| Crystal | Symmetry | Theory | Remark | ΔHf [eV atom⁻¹] |
|---|---|---|---|---|
| LiCaIrH₆ | #216 | N12 | - | -0.42 |
| CsRbPtH2 | R3m | r²SCAN | - | -0.38 |
| Ca₂AlO₄ | #139 | SevenNet-0 (machine-learned potential) | - | -2.75 |
| Pd₂Cd₅Cu | #65 | r²SCAN+SOC | - | -0.20 |
| Zr₂NbAuN | #123 | PBEsol | - | -0.95 |
| GaIn2BAs4 | P3m1 | PET-OMAD-S (machine-learned potential) | - | 0.06 |
| Ca₂FeO₃ | #71 | r²SCAN | doubtful | -2.56 |
| Hg₅S₄Te | #119 | HSE06 | - | -0.23 |
| KNaO₆At₂ | #146 | optB88-vdW | doubtful: it includes the strain energy of another functional's geometry | -1.18 |
| Sc₂GaN₃ | #156 | HSE06 | - | -1.29 |
| LaCu₂Ga₂ | #139 | revTPSS | doubtful: it includes the strain energy of another functional's geometry | -0.44 |
| Ti3NbB4 | Cm | HSE06 | - | -0.94 |